Computed values

At the HSE06@PBE level, a two-dimensional (2D) nanosheet of ordered Sb₂S₁.₅Te₁.₅ in Cm (thickness of 2 layers) (remark: doubtful) shows a conduction band minimum below the vacuum level of 5.15 eV.
According to HSE06@PBE, AlGa₂As₃(010) in Cm (12.1 Å slab) has a conduction band minimum below the vacuum level of 3.85 eV.
At the AM05 level, a two-dimensional (2D) nanosheet of ZrPI in P3m1 (thickness of 2 layers) (remark: doubtful) shows a conduction band minimum below the vacuum level of 5.73 eV.
Experiment gives MoS2 (P63/mmc) an electron affinity of 4 eV. At the PBE+D3(BJ) level, a two-dimensional (2D) nanosheet of 3R-MoS₂ in R3m (thickness of 2 layers) (remark: doubtful) shows a conduction band minimum below the vacuum level of 4.11 eV.
According to DFT-HSE06, a sheet of BiSbSTe2 in R3m (2 layers) (remark: doubtful) has a conduction band minimum below the vacuum level of 3.78 eV.
At the DFT-PBEsol level, diamond cubic Sn(110) (H-passivated thin film, t = 11.6 Å) shows a conduction band minimum below the vacuum level of 4.15 eV.
At the AM05 level, a (001)-cut slab of ZrGeO₄ (t ≈ 10 Å, outermost O atoms replaced with S) shows a conduction band minimum below the vacuum level of 4.68 eV.
According to revPBE+D3(BJ), ordered Mg₀.₅Zn₀.₅O(010) in Pmc2₁ (11.4 Å slab) has a conduction band minimum below the vacuum level of 3.63 eV.
At the DFT-PBE level, Cu₃AuOS(112̄0) in R3m (13.1 Å slab) shows a conduction band minimum below the vacuum level of 4.17 eV.
At the DFT-HSE06 level, a two-dimensional (2D) nanosheet of ordered AlSe₀.₅S₀.₅ (remark: doubtful) shows a conduction band minimum below the vacuum level of 3.72 eV.
According to DFT-PBE, BiNaTe₂(112̄0) in R3̄m (4.5 Å slab) has a conduction band minimum below the vacuum level of 3.28 eV.
According to DFT-PBEsol, Mg₃P₂(112̄0) in P3̄m1 (8.3 Å slab) has a conduction band minimum below the vacuum level of 3.48 eV.